DFT results

TaMoSSe3 [P3m1], As substituting for S, 1 in 4 by PBE+D3(BJ) -> N(E) within ~0.4 eV of EF 0.392 states/eV per atom
rutile VO2 [P42/mnm], neutral O vacancy, 24-atom cell by LAK -> N(E) within ~0.4 eV of EF 0.344 states/eV per atom, DOS spin polarization near EF 98.00 %, largest local spin magnetic moment μ_spin 1.434 μ_B
GaAlNAs [R3m], Hg(Al), 1 out of 7 by r²SCAN -> N(E) within ~0.4 eV of EF 0.118 states/eV per atom
Co3Au [Pm-3m] by GGA-PBE -> N(E) within ~0.4 eV of EF 1.112 states/eV per atom, DOS spin polarization near EF -74.60 %, Hill-averaged shear modulus GH 92.48 GPa, Young's modulus (Voigt–Reuss–Hill average) 237.9 GPa, maximum zone-centre phonon frequency ω_max of the modelled cell 223.0 cm⁻¹, largest local spin magnetic moment μ_spin 1.803 μ_B
Bi2InSbTe6 [Cm] by r²SCAN+rVV10 -> N(E) within ~0.4 eV of EF 0.123 states/eV per atom
BaSrNb2O6 [P4/mmm], neutral V(O) (site 2 of 3), supercell size: 30 atoms by r²SCAN -> N(E) within ~0.4 eV of EF 0.268 states/eV per atom
Y3Hf3CoHg2 [Amm2], neutral Y(Hf) (next to 2 Co), supercell size: 27 atoms by GGA-PBE -> N(E) within ~0.4 eV of EF 1.105 states/eV per atom
Hf4CN [Cmmm], substitutional vanadium impurity at the Hf site (next to 1 C and 2 N), V doping level: 12.5% by rSCAN -> N(E) within ~0.4 eV of EF 0.428 states/eV per atom
MoSi3C4 [Cm] by r²SCAN -> N(E) within ~0.4 eV of EF 0.172 states/eV per atom
θ-CuGa2, Pb(Ga), 1 out of 16 by GGA-PBEsol -> N(E) within ~0.4 eV of EF 0.279 states/eV per atom
ThAl2Pt [Cmcm] by r²SCAN -> N(E) within ~0.4 eV of EF 0.556 states/eV per atom, maximum zone-centre phonon frequency ω_max of the modelled cell 348.9 cm⁻¹
B27-titanium monoboride, Nb(Ti), 1 out of 16 by r²SCAN+SOC -> N(E) within ~0.4 eV of EF 0.467 states/eV per atom
Nb3In [Pm-3n] by r²SCAN -> N(E) within ~0.4 eV of EF 1.265 states/eV per atom
WVS2Te2 [P3m1] by PBE+D3(BJ) -> N(E) within ~0.4 eV of EF 0.357 states/eV per atom, DOS spin polarization near EF -28.85 %, largest local spin magnetic moment μ_spin 0.648 μ_B
HfZr2N3 [I4/mmm], neutral Hf vacancy, 30-atom cell by GGA-PBE -> N(E) within ~0.4 eV of EF 0.264 states/eV per atom
C54-titanium disilicide, Nb(Ti), Nb doping level: 25% by r²SCAN -> N(E) within ~0.4 eV of EF 0.269 states/eV per atom
Ti3CN2 [P-1] by GGA-PBEsol -> N(E) within ~0.4 eV of EF 0.341 states/eV per atom
TaFe3 [Fm-3m] by r²SCAN -> N(E) within ~0.4 eV of EF 0.650 states/eV per atom, DOS spin polarization near EF 5.09 %, Hill-averaged shear modulus GH 67.72 GPa, Young's modulus (Voigt–Reuss–Hill average) 179.8 GPa, largest local spin magnetic moment μ_spin 2.835 μ_B, ΔE_mix vs. Im-3m Ta and Im-3m Fe -11.71 meV atom⁻¹
Co3NiSi8 [Cmmm], Au(Co) (site 2 of 2), 1 out of 6 by vdW-DF -> N(E) within ~0.4 eV of EF 0.206 states/eV per atom
Sr2SbVO6 [Amm2] by LDA+U -> N(E) within ~0.4 eV of EF 0.094 states/eV per atom, DOS spin polarization near EF 55.17 %, largest local spin magnetic moment μ_spin 0.836 μ_B
PdNiZn2 [Pmmm], Fe(Pd), 1 out of 8 by r²SCAN -> N(E) within ~0.4 eV of EF 0.360 states/eV per atom, DOS spin polarization near EF -14.22 %, M_tot per cell 2.129 μ_B, largest local spin magnetic moment μ_spin 2.727 μ_B
TiMoGe2Si2 [C2] by r²SCAN+rVV10 -> N(E) within ~0.4 eV of EF 0.361 states/eV per atom
Si7C [P-43m], neutral V(C), supercell size: 32 atoms by GFN1-xTB (tight binding) -> N(E) within ~0.4 eV of EF 0.434 states/eV per atom
TaMoCo4 [F-43m] by r²SCAN -> N(E) within ~0.4 eV of EF 1.537 states/eV per atom